HSE06 ΔSCF on r²SCAN+rVV10 geometries predicts that a Mo atom (in Cl2HMoO2; bonded to 2 O, H and 2 Cl, and to Si of the surface) of reacted MoO2Cl2 (split into Cl2MoO (on H and Si) and O (on Si)) on Si(111), with one H on each top Si atom (coverage 0.87 per nm²) (remark: not checked against measurements; other products may be lower; less sure, as electrons probably drifted into a level that the hole pulls down; less sure for a transition metal in a compound) has a core-level Mo 3d5/2 binding-energy shift (relative to Mo bonded to 2 O and 2 Cl in gaseous MoO2Cl2) of -5.18 eV.
PBEsol ΔSCF on r²SCAN+rVV10 geometries gives a Mo atom (in C6H16MoN3; bonded to 3 N, and to O of the surface) of the adsorbed product of the step O-Mo(NtBu)2(NMe2)* → O-Mo(NtBu)(NMe2)(NH)* + Me2C=CH2 (earlier: Mo(NtBu)2(NMe2)2 binds at O-H and loses NMe2 as HNMe2) on (101) face of alpha-cristobalite SiO2 carrying 4.9 hydroxyls per square nanometre as single silanols (coverage 0.61 per nm²) (remark: not checked against measurements; the product may have lower forms; less sure for a transition metal in a compound) a core-level Mo 3d5/2 binding-energy shift (relative to Mo bonded to 4 N in gaseous Mo(NtBu)2(NMe2)2) of 1.32 eV.